First-principles data

With LDA on r2SCAN+rVV10 geometries, we obtain for a free-standing (101) film of 8 cation layers cut from polar orthorhombic (Pca21) HfO2 (polar axis c, with 1 × (NH2⁻ added on the positive face and H⁺ added on the negative face) per 36 Å² cell) (remark: not checked against measurements) a surface energy per unit area (mean of both faces, relative to the crystal and free NH3 at 0 K) of 1.55 J m-2, a total energy referenced to the bulk monoclinic (P21/c) crystal and isolated NH3 molecules at T = 0 K of 487.9 meV per cation, a polymorph energy of the bulk from which the slab was cut, measured from the monoclinic (P21/c) bulk of 48.6 meV per cation and an E_ads per charge pair put on the faces of the bare film by taking up NH3 (negative if favourable) of -2.993 eV.
With one-shot HSE06 on r2SCAN+rVV10 orbitals and geometries, we obtain for an unsupported 8-cation-layer (101) slab cleaved from ferroelectric o-Hf0.5Zr0.5O2 (Pca21) (polar axis c, Hf and Zr in alternate planes, with 1 × (Cl⁻ added on the positive face and H⁺ added on the negative face) per 37 Å² cell) (remark: not checked against measurements) a surface energy per unit area (mean of both faces, relative to the crystal and free HCl at 0 K) of 1.09 J m-2, a total energy referenced to the bulk monoclinic (P21/c) crystal and isolated HCl molecules at T = 0 K of 377.8 meV per cation, a polymorph energy of the bulk from which the slab was cut, measured from the monoclinic (P21/c) bulk of 66.1 meV per cation and an E_ads per charge pair put on the faces of the bare film by taking up HCl (negative if favourable) of -3.297 eV.
With PBEsol on r2SCAN+rVV10 geometries, we obtain for a free-standing (001) film of 6 cation layers cut from non-polar orthorhombic (Pbcn) ZrO2 (indexed on a 5.0 × 5.6 × 5.2 Å cell, with 2 H2O taken up on each face per 28 Å² cell) (remark: the same calculation in r2SCAN+rVV10 missed its lab check; the Pbcn crystal isn't quite a minimum; it may have no barrier to the lower form; only metastable) a surface energy per unit area (mean of both faces, relative to the crystal and free H2O at 0 K) of -0.30 J m-2.